GGA-PBEsol gives Fe₅Ni₆Sn in C2/m a min. optical phonon freq. at Γ (imag. as negative) of 105.4 1/cm.
r²SCAN predicts that BaPb₃S₄ in P4/mmm has a min. optical phonon freq. at Γ (imag. as negative) of -82.57 1/cm.
EAM (force field) gives Au₃MoNi in C2/c a min. optical phonon freq. at Γ (imag. as negative) of 32.47 1/cm.
LDA gives Ba₃O₄Pb in Cmmm a min. optical phonon freq. at Γ (imag. as negative) of -137.1 1/cm, a mean clamped-ion dielectric constant of 5.345 and a directionally averaged long-wavelength refractive index of 2.312.
MACE-MPA-0 (machine-learned potential) predicts that HgPt₄Sc₅ in P4/mmm has a min. optical phonon freq. at Γ (imag. as negative) of 39.79 1/cm.
GFN1-xTB (tight binding) predicts that Ag₂Br₂I₂Zn in P1 has a min. optical phonon freq. at Γ (imag. as negative) of 38.23 1/cm.
SevenNet-0 (machine-learned potential) gives Al₂NiRu in P4/mmm a min. optical phonon freq. at Γ (imag. as negative) of 117.1 1/cm.
EAM (force field) predicts that AlTa₅ in Cmmm (remark: doubtful: it relaxed to a cell whose proportions differ from the given one's by over 8%) has a min. optical phonon freq. at Γ (imag. as negative) of 64.58 1/cm.
MACE-MPA-0 (machine-learned potential) predicts that Pb₃SeSnTe₃ in R3m has a min. optical phonon freq. at Γ (imag. as negative) of 30.15 1/cm.
SevenNet-0 (machine-learned potential) predicts that GeNi₂Zr in P6₃/mmc has a min. optical phonon freq. at Γ (imag. as negative) of 79.66 1/cm.
PET-MAD-S 1.6 (machine-learned potential) gives Mg3Y3ZnSi2 in P-62m a min. optical phonon freq. at Γ (imag. as negative) of 126.1 1/cm.
HSE predicts that BaRu2BiP in I4mm has a min. optical phonon freq. at Γ (imag. as negative) of 75.98 1/cm.